{"formula": "Ba2LaTaO6", "sg": "No. 12", "case": "-3% biaxial strain parallel to (001), zero out-of-plane strain", "xc": "r2SCAN", "remark": "without LO-TO splitting", "highest zone-center phonon [cm-1]": 831}
{"formula": "Ta5V", "sg": "No. 65", "case": "+1.5% (010) biaxial strain", "xc": "SevenNet-l3i5 (machine-learned potential)", "remark": "without LO-TO splitting", "highest zone-center phonon [cm-1]": 213}
{"formula": "Ga4Sn", "sg": "C2/m", "xc": "PBEsol", "remark": "without LO-TO splitting", "highest zone-center phonon [cm-1]": 202}
{"formula": "CrSbF6", "sg": "R-3", "case": "on the lattice of MoSbF6", "xc": "PBEsol", "remark": "without LO-TO splitting", "highest zone-center phonon [cm-1]": 558}
{"formula": "Hf2As3S", "sg": "P4mm", "xc": "MACE-MPA-0 (machine-learned potential)", "remark": "without LO-TO splitting", "highest zone-center phonon [cm-1]": 202}
{"formula": "Ge2Bi2S5", "sg": "No. 164", "xc": "rVV10", "remark": "without LO-TO splitting", "highest zone-center phonon [cm-1]": 261}
{"formula": "GaBr2I", "sg": "No. 2", "case": "under 8 GPa pressure", "xc": "r2SCAN+D3(BJ)", "remark": "without LO-TO splitting", "highest zone-center phonon [cm-1]": 333}
{"formula": "PbBrI", "sg": "No. 166", "case": "under 2 GPa pressure", "xc": "SevenNet-0+D3(BJ) (machine-learned potential)", "remark": "without LO-TO splitting", "highest zone-center phonon [cm-1]": 131}
{"formula": "LaZnPO", "sg": "No. 166", "case": "-3% [11-20] uniaxial strain", "xc": "MACE-MPA-0 (machine-learned potential)", "remark": "without LO-TO splitting", "highest zone-center phonon [cm-1]": 388}
{"formula": "Bi4SSe5", "sg": "C2/m", "xc": "PBEsol", "remark": "without LO-TO splitting", "highest zone-center phonon [cm-1]": 199}
{"formula": "AgCuZnSiS4", "sg": "No. 82", "xc": "SOGGA11", "remark": "without LO-TO splitting", "highest zone-center phonon [cm-1]": 500}
{"formula": "CoAgSn4", "sg": "No. 123", "xc": "HSE06", "remark": "without LO-TO splitting", "highest zone-center phonon [cm-1]": 179}
{"formula": "CaSnO3", "sg": "R-3", "case": "-3% uniaxial strain along [11-20]", "xc": "HSE06", "remark": "without LO-TO splitting", "highest zone-center phonon [cm-1]": 642}
{"formula": "Ni2RhAl", "sg": "P4/mmm", "xc": "HISS", "remark": "doubtful: it relaxed to a cell whose proportions differ from the given one's by over 8%; without LO-TO splitting", "highest zone-center phonon [cm-1]": 304}
{"formula": "ordered MoSe0.5Te1.5", "sg": "No. 6", "xc": "HSE06+D3(BJ)", "remark": "without LO-TO splitting", "highest zone-center phonon [cm-1]": 333}
{"formula": "MgRh2Al", "sg": "No. 123", "xc": "PET-OMAD-S (machine-learned potential)", "remark": "without LO-TO splitting", "highest zone-center phonon [cm-1]": 352}